## quartz (SiO2) (space group P3221), complex of a missing oxygen atom and a missing silicon atom, charge +1, spin 1/2, about C1 symmetry
r2SCAN on HSE06 geometries results
remark: this charge is never the stable one
net spin on all the O atoms: 1.01 electrons
net spin on all the Si atoms: -0.01 electrons